Computed values

According to r²SCAN, a Si dangling bond (backed by one Ge, one O and one Si) with added O near the interface of HfO2/SiO2 on Si0.5Ge0.5(001) strained to Si (0.6 Å inside Si0.5Ge0.5 from interface 1, the top Si0.5Ge0.5 (001) surface capped by SiO2) (remark: one site in one model; the site was built around H, so may be tight; a lower structure may be missing; the passivant also bonds to other atoms; not checked against measurements) has a binding energy (positive if bound) relative to a free O atom (charge -1 before and after) of 8.33 eV, a binding energy (positive if bound) relative to a free O atom (Fermi level at the VBM of Si0.5Ge0.5) of 7.73 eV, a binding energy (positive if bound) relative to a free O atom (Fermi level at mid-gap of Si0.5Ge0.5) of 7.94 eV and a binding energy (positive if bound) relative to a free O atom (Fermi level at the CBM of Si0.5Ge0.5) of 8.15 eV. According to HISS, the nitrogen-vacancy–oxygen complex near the interface of Al2SiO5-capped GaN(0001) (depth 1.5 Å in the GaN, Ga-polar (0001) face against Al2SiO5, interface 1) (remark: one site in one model; the defect moves or rebonds away from this site; not checked against measurements) has a binding energy (positive if bound) relative to a free O atom (charge +1 before and after) of 7.54 eV. At the r²SCAN level, a C dangling bond (backed by three C, a C on a Si site of the top layer) with added O near the interface of SiO2 on the polar faces of 4H-SiC (model 4) (depth 1.1 Å in the 4H-SiC, SiO2 on Si-face (0001), interface 1) (remark: one site in one model; the site was built around H, so may be tight; a lower structure may be missing; the defect moves or rebonds away from this site; its depth differs with its charge; not checked against measurements) shows a binding energy (positive if bound) relative to a free O atom (charge -1 before and after) of 6.16 eV and a binding energy (positive if bound) relative to a free O atom (Fermi level at the CBM of 4H-SiC) of 5.89 eV. According to HISS, a Si dangling bond (backed by three N) with added O near the interface of Si3N4 on the polar faces of GaN (1.0 Å into the amorphous Si3N4 from interface 2, the N face, (000-1), of GaN against Si3N4) (remark: one site in one model; the site was built around H, so may be tight; a lower structure may be missing; the passivant also bonds to other atoms; its rebonding leaves an atom further out short of a bond; not checked against measurements) has a binding energy (positive if bound) relative to a free O atom (charge +1 before and after) of 5.36 eV, a binding energy (positive if bound) relative to a free O atom (Fermi level at the VBM of GaN) of 5.36 eV and a binding energy (positive if bound) relative to a free O atom (Fermi level at mid-gap of GaN) of 5.36 eV.